| formula | symmetry | case | method | remark | result |
|---|---|---|---|---|---|
| CH3CH(CH3)NCCHNC(CH)CH3 on Al/Co-terminated CoAl(110) | - | - | rev-vdW-DF2 | this method missed its lab check; the program warned about an electronic state | formation energy (against CH4(g), NH3(g) and H2(g)) 6.40 eV |
| CH3N(CH)CH2 adsorbed on Cu(111) | - | - | rev-vdW-DF2 | - | net Bader charge on the adsorbate -0.27 e; work function change on adsorption (one adsorbate per 0.9 nm²) -1.20 eV; highest harmonic wavenumber of the adsorbate 3051 cm-1 |
| (101)-oriented alpha-cristobalite SiO2 with 4.9 Q3 Si-OH surface sites per nm² | - | band of the O-H stretch of hydrogen-bonded OH bonded to Si (the higher in wavenumber of 2 such; one mode per cell) at the reacting site after the step O-SiH3* + H2O → O-SiH2(OH)* + H2 (earlier: SiH3(NiPr2) binds at O-H and loses NiPr2 as HNiPr2), 1.6 nm² cell | r²SCAN+rVV10 | such values missed their lab check in r2SCAN+rVV10; the product may have lower forms | harmonic wavenumber 3600 cm-1; harmonic wavenumber with D in place of H 2621 cm-1 |
| gaseous V(O)H⁻ | - | quartet, anion of: hydridooxovanadium | ωB97X-D3(BJ) | - | zero-point energy 0.170 eV |
| β-Si3N4(0001) with 6.0 NH2 and 6.0 NH per nm² | - | reaction N-H* + SiH2(NEt2)2 → N-SiH(NEt2)2* + H2 (first ligand exchange), 1.50 nm² cell | r²SCAN+rVV10 | - | highest occupied level of the slab (before the step, relative to vacuum) -4.24 eV; lowest unoccupied level of the slab (before the step, relative to vacuum) -0.54 eV; change in the cell's outward dipole (at the transition state, from the surface before the step) -0.26 e Å |
| monoclinic ZrO2, space group P21/c, doped with magnesium (3.12% of cation sites) and containing 1.56% compensating oxygen vacancies | - | clamped to the polar phase's (111) plane at 0% biaxial strain, in its own lowest orientation, one quasi-random Zr31MgO63 cell | r²SCAN+rVV10 | the monoclinic phase is strongly distorted | density 5.659 g/cm³; effective polar phonon frequency 275 cm-1 |
| amorphous mixed oxide of indium, gallium and zinc in the atomic proportions 3:1:2 | - | O atom (bonded to 2 In and 1 Zn; 3.91 Å from the defect) at interstitial H (charge +1; as a hydroxyl; nearest metals In at 2.6 Å, In at 2.6 Å, In at 2.7 Å, Ga at 2.8 Å and Ga at 2.9 Å) | r2SCAN | not checked against measurements; a learned potential made the glass; without the cell's charged background, about 0.2 eV higher per unit of positive charge; with the core hole its sign may differ | initial-state O 1s binding-energy shift (relative to its element's mean in the defect-free film) -0.43 eV; initial-state O 1s binding-energy shift (relative to the same atom without the defect) 0.27 eV |
| Al/Ni-terminated NiAl(110) with one Ni atom 0.2 Å below the surface replaced by C | - | C relaxes off the site | rev-vdW-DF2 | this method missed its lab check on pure metals | substitution energy (C taken from gaseous CH4 minus 2 H2, Ni returned to ferromagnetic solid Ni) 3.59 eV; segregation energy (from the like site 4.2 Å deep, negative if this site is favored) -0.90 eV |
| one Au atom on free-standing monolayer h-BN with a 21.8° tilt boundary of pentagons and heptagons, with B-B bonds | - | - | rev-vdW-DF2 on r²SCAN+rVV10 geometries | not checked against measurements; from below, a trap on the path costs more to leave | barrier to pass through the sheet from where it lands (from above) 4.59 eV; barrier to pass through the sheet from where it lands (from below) 3.93 eV |
| amorphous HfO2 with 6.7 OH per nm² | - | reaction C6H13S* + H* → HexSH at a full inhibitor layer of hexanethiol (bound by HexSH + OH* → C6H13S* + H2O; 4.2 per nm²), 1.19 nm² cell | transition-state theory on optB88-vdW//r²SCAN+rVV10 | r2SCAN+rVV10 missed its lab check on layers' densities and losses; one patch of a glass that a learned potential made; the loss may only thin the layer | log10 of the net rate per site in s⁻¹, ignoring competing reactions (150 °C) 3.5; log10 of the net rate per site in s⁻¹, ignoring competing reactions (250 °C) 6.5; log10 of the net rate per site in s⁻¹, ignoring competing reactions (350 °C) 8.4; log10 of the net rate per site in s⁻¹, ignoring competing reactions (450 °C) 9.8 |
| tetragonal La3In4Ge (lanthanum indium germanide) | I4/mcm | r2SCAN structure | LAK + Boltzmann transport with a constant relaxation time | the same calculation in r2SCAN missed its lab check on Hall coefficients for a constant mean free path; the mean Hall coefficient's sign depends on the scattering that is assumed | ordinary weak-field Hall coefficient at 295 K (negative if electron-like) (field along a) -7.27 ×10⁻¹⁰ m³/C; ordinary weak-field Hall coefficient at 295 K (negative if electron-like) (field along c) 10.6 ×10⁻¹⁰ m³/C; ordinary weak-field Hall coefficient at 295 K (negative if electron-like) (averaged over directions) -1.30 ×10⁻¹⁰ m³/C |
| hexagonal MoP (molybdenum phosphide) | P-6m2 | unsupported nanowire of diameter 1.18 nm with its axis along [0001], made, 24 atoms per repeat, as Mo12P12 | RPBE on rescaled r²SCAN geometries | not checked against measurements | excess energy over the bulk crystal (0 K) 0.625 eV/atom; excess energy per nominal surface area (0 K) 2.02 J/m² |